Calculations on Pd migration by the vacancy mechanism in WSi2 (space group I4/mmm) (on W's site, paired with a vacancy of W, rich limits set by the pure elements or spontaneous vacancies, ignoring other compounds) with optB86b-vdW on r2SCAN geometries (remark: the same calculation in r2SCAN missed its lab check; may not be converged with the cell's size; an upper bound; diffusion in real samples may be far faster) yield a W-rich activation energy for diffusion via equilibrium vacancies of 9.01 eV and a Si-rich activation energy for diffusion via equilibrium vacancies of 8.09 eV.
With RPBE on r2SCAN geometries, we obtain for Bi migration by the vacancy mechanism in TaN (space group P-6m2) (on N's site, paired with a vacancy of N, rich limits set by the pure elements or spontaneous vacancies, ignoring other compounds) (remark: the same calculation in r2SCAN missed its lab check; a structure wasn't relaxed in its final electronic state; diffusion in real samples may be far faster) a Ta-rich activation energy for diffusion via equilibrium vacancies of 5.89 eV and a N-rich activation energy for diffusion via equilibrium vacancies of 7.78 eV.
Calculations on rhodium diffusing by the vacancy mechanism in tetragonal MoSi2 (space group No. 139) (from Rh_Si plus V_Si, ground-state pair has Rh moved to the Mo sublattice, rich-limit chemical potentials from the elements or vanishing vacancy formation energy, competing compounds neglected) with optB86b-vdW on r2SCAN geometries (remark: the same calculation in r2SCAN missed its lab check; may not be converged with the cell's size; an upper bound; diffusion in real samples may be far faster) yield a Mo-rich activation energy for diffusion via equilibrium vacancies of 1.91 eV and a Si-rich activation energy for diffusion via equilibrium vacancies of 2.60 eV.
Calculations on beryllium diffusing by the vacancy mechanism in hexagonal Ti5Si3 (space group No. 193) (substitutional on the Ti site, paired with a Ti vacancy, chemical potentials limited by the elemental phases or spontaneous vacancy formation, competing compounds neglected) with PBEsol on r2SCAN geometries (remark: the same calculation in r2SCAN missed its lab check; an upper bound; diffusion in real samples may be far faster) yield a Ti-rich activation energy for diffusion via equilibrium vacancies of 5.40 eV and a Si-rich activation energy for diffusion via equilibrium vacancies of 4.05 eV.
With optB86b-vdW on r2SCAN geometries, we obtain for calcium diffusing by the vacancy mechanism in hexagonal ZrB2 (space group No. 191) (substitutional on the Zr site, paired with a Zr vacancy, chemical potentials limited by the elemental phases or spontaneous vacancy formation, competing compounds neglected) (remark: the same calculation in r2SCAN missed its lab check; may not be converged with the cell's size; diffusion in real samples may be far faster) a Zr-rich activation energy for diffusion via equilibrium vacancies of 11.33 eV and a B-rich activation energy for diffusion via equilibrium vacancies of 8.17 eV.
With optB86b-vdW on r2SCAN geometries, we obtain for calcium diffusing by the vacancy mechanism in hexagonal VN (space group No. 187) (substitutional on the V site, paired with a V vacancy, chemical potentials limited by the elemental phases or spontaneous vacancy formation, competing compounds neglected) (remark: the same calculation in r2SCAN missed its lab check; a structure wasn't relaxed in its final electronic state; diffusion in real samples may be far faster) a V-rich activation energy for diffusion via equilibrium vacancies of 6.46 eV and a N-rich activation energy for diffusion via equilibrium vacancies of 3.73 eV.
With RPBE on r2SCAN geometries, we obtain for sodium diffusing by the vacancy mechanism in cubic Nb (space group No. 229) (on the Nb sublattice, in a pair with one Nb vacancy) (remark: the same calculation in r2SCAN missed its lab check on differences between solutes) a Q with thermal equilibrium vacancies of 2.77 eV and an activation energy for diffusion with a frozen-in vacancy concentration of 0.15 eV.
With r²SCAN, we obtain for scandium diffusing by the vacancy mechanism in cubic NiSi2 (space group No. 225) (from Sc_Ni plus V_Ni, ground-state pair has Sc moved to the Si sublattice, rich-limit chemical potentials from the elements or vanishing vacancy formation energy, competing compounds neglected) (remark: this method missed its lab check; an upper bound; diffusion in real samples may be far faster) a Ni-rich activation energy for diffusion via equilibrium vacancies of 3.57 eV and a Si-rich activation energy for diffusion via equilibrium vacancies of 3.24 eV.
With PBEsol on r2SCAN geometries, we obtain for sodium diffusing by the vacancy mechanism in cubic RhAl (space group No. 221) (substitutional on the Al site, paired with an Al vacancy, chemical potentials limited by the elemental phases or spontaneous vacancy formation, competing compounds neglected) (remark: the same calculation in r2SCAN missed its lab check; an upper bound; diffusion in real samples may be far faster) a Rh-rich activation energy for diffusion via equilibrium vacancies of 2.32 eV and an Al-rich activation energy for diffusion via equilibrium vacancies of 4.25 eV.
With optB86b-vdW on r2SCAN geometries, we obtain for Be migration by the vacancy mechanism in Au (space group Fm-3m) (on Au's site, paired with a vacancy of Au) (remark: the same calculation in r2SCAN missed its lab check on differences between solutes) a Q with thermal equilibrium vacancies of 0.63 eV and an activation energy for diffusion with a frozen-in vacancy concentration of 0.02 eV.
With r²SCAN, we obtain for lithium diffusing by the vacancy mechanism in trigonal Ni2Al3 (space group No. 164) (substitutional on the Al site, paired with an Al vacancy, chemical potentials limited by the elemental phases or spontaneous vacancy formation, competing compounds neglected) (remark: this method missed its lab check; an upper bound; diffusion in real samples may be far faster) a Ni-rich activation energy for diffusion via equilibrium vacancies of 2.98 eV and an Al-rich activation energy for diffusion via equilibrium vacancies of 4.04 eV.
With r²SCAN, we obtain for ruthenium diffusing by the vacancy mechanism in orthorhombic RhSi (space group No. 62) (Rh sublattice, paired with V_Rh, lattice parameters b < a < c, rich limits at the elemental references or the onset of spontaneous vacancy formation, other compounds not considered) (remark: this method missed its lab check; diffusion in real samples may be far faster) a Rh-rich activation energy for diffusion via equilibrium vacancies of 5.75 eV and a Si-rich activation energy for diffusion via equilibrium vacancies of 4.06 eV.